Simulation summary

MACE-MPA-0 (machine-learned potential) predicts that V3IrNi3Si5 (space group R3m, rhombohedral) has a volume of 14.2 Å3/atom.
PBEsol predicts that BaSr3Zr4O12 (space group P-42m, tetragonal) has a volume of 14.0 Å3/atom.
MACE-MPA-0 (machine-learned potential) predicts that Ta2P2SO (space group P-1, triclinic) has a volume of 15.4 Å3/atom.
PBEsol predicts that PdRuF6 (space group P3, trigonal) has a volume of 13.0 Å3/atom.
r2SCAN predicts that Zr3PO (space group R-3, rhombohedral) (R-3-type order, 25% pairs of dissimilar atoms) has a volume of 17.4 Å3/atom.
r2SCAN+rVV10 predicts that SnClI (space group Pnma, orthorhombic) ([010] axis strained uniaxially by +1%) has a volume of 31.7 Å3/atom.
MACE-MPA-0 (machine-learned potential) predicts that Cu7Sn3 (space group C2/m, monoclinic) has a volume of 15.3 Å3/atom.
HSE06 predicts that K2BaIrO4 (space group I-4m2, tetragonal) (under biaxial strain of +2% in the (001) plane) has a volume of 18.3 Å3/atom.
r2SCAN gives Zn2Pb2SbPAs2 (space group P1, triclinic) a volume of 27.4 Å3/atom.
r2SCAN predicts that MnAu14Sn (space group P4/mmm, tetragonal) has a volume of 17.8 Å3/atom.
optPBE-vdW gives SnCd4Se4Te (space group R3m) a volume of 25.8 Å3/atom.
r2SCAN gives Au2CdSiS3Te (space group Cm) a volume of 24.2 Å3/atom.
SevenNet-l3i5 (machine-learned potential) gives BaGa2Al2O7 (space group R32) a volume of 18.8 Å3/atom.
PBEsol gives RbLiPtF6 (space group P312, trigonal) a volume of 16.6 Å3/atom.
SOGGA gives TaNbMo2 (space group Pmmm, orthorhombic) (under biaxial strain of -2% in the (010) plane) a volume of 15.9 Å3/atom.
SevenNet-0 (machine-learned potential) gives CdMg3S2Te2 (space group R3m, rhombohedral) a volume of 28.8 Å3/atom.